At the PBEsol on HSE06 geometries level, a Si vacancy with added 3 H (charge 0; spin moment 1 μB; 2.9 Å into the Si0.75Ge0.25 from the Si0.75Ge0.25/SiO2 interface at the channel's upper face; nearest its centre are H at 1.0 Å, H at 1.2 Å and H at 1.2 Å) in a stack of HfO2/SiO2 dielectric stack on the (001) surface of Si0.75Ge0.25 constrained in plane to the Si lattice constant (remark: atoms' shifts narrowly missed their lab check; one small model of the interface; the alloy is an ordered stand-in) shows an initial-state Ge 2p binding-energy shift caused by the defect (one atom 4.6 Å from the defect's centre) of 0.01 eV, an initial-state O 1s binding-energy shift caused by the defect (one atom 4.6 Å from the defect's centre) of 0.00 eV and an initial-state Si 2p binding-energy shift caused by the defect (one atom 4.8 Å from the defect's centre) of -0.01 eV.